B2 MnNi [Pm-3m, no. 221], transition: Curie
functional: r2SCAN disordered spins
MFA Curie temperature from disordered spin configurations: 2076 K

BaO<sub>3</sub>Sr<sub>2</sub> [Immm, no. 71]
functional: DFT-HSE06
calculated bandgap: 3.9 eV